DFT results

Compound	Symmetry	Case	Functional	Remark	Surface energy [J/m^2]
alpha-ferric fluoride	-	(01-12)-oriented surface	r2SCAN+U	may be polar	1.34
MgSc2O	R-3m, no. 166	(0001)-oriented surface	r2SCAN+rVV10	-	1.37
GaHf4N2	Cmcm, no. 63	(023)-oriented surface	r²SCAN	-	2.02
Zn3P2S8	P-4n2, no. 118	(110)-oriented surface	r²SCAN	may be polar	0.43